First-principles data

## Heusler SnZrPd$_{2}$
DFT (r2SCAN) results
imaginary part of the interband dielectric function at 3 eV: 13
imaginary part of the interband dielectric function at 5 eV: 16